Calculated properties

[LAK on r2SCAN geometries] amorphous InGaZnO_x (In/Ga/Zn molar ratio 3/1/2), Zn atom (bonded to 4 O; 3.58 Å from the defect) at interstitial H (charge +1; as a hydroxyl; nearest metals Zn at 2.3 Å, Zn at 2.4 Å, In at 2.6 Å, In at 2.6 Å and In at 2.8 Å) (remark: such values missed their lab check; a learned potential made the glass): ⁶⁷Zn quadrupole coupling constant (C_Q) = -14.6 MHz
[LAK on r2SCAN geometries] amorphous InGaZnO4 cooled from the melt at 3 K/ps, Zn atom (bonded to 4 O; 2.42 Å from the defect) (the higher in coupling of 2 such) at interstitial H (charge +1; as a hydroxyl; nearest metals In at 2.3 Å, Zn at 2.4 Å, Zn at 2.4 Å, Ga at 2.7 Å and In at 2.8 Å) (remark: such values missed their lab check; a learned potential made the glass; includes a lasting rearrangement of the glass): ⁶⁷Zn quadrupole coupling constant (C_Q) = 20.6 MHz
[HSE06 on r2SCAN geometries] amorphous InGaZnO_x (In/Ga/Zn molar ratio 1/3/6), Zn atom (bonded to 4 O; 3.14 Å from the defect) at an O vacancy (charge +2; the missing O was bonded to 1 Ga and 3 Zn; nearest metals Zn at 2.1 Å, Ga at 2.3 Å, Zn at 2.5 Å, Zn at 2.6 Å and Zn at 3.1 Å) (remark: such values missed their lab check; a learned potential made the glass; includes a lasting rearrangement of the glass; the sign means little, as η is near 1): ⁶⁷Zn quadrupole coupling constant (C_Q) = 16.9 MHz
[r²SCAN] amorphous In-Ga-Zn oxide (In:Ga:Zn = 1:1:2), Zn atom (bonded to 4 O; 3.06 Å from the defect) at interstitial H (charge +1; as a hydroxyl; nearest metals Zn at 2.5 Å, Zn at 2.6 Å, In at 2.7 Å, In at 2.8 Å and Ga at 2.9 Å) (remark: such values missed their lab check; a learned potential made the glass; includes a lasting rearrangement of the glass): ⁶⁷Zn quadrupole coupling constant (C_Q) = 20.8 MHz, quadrupolar asymmetry = 0.40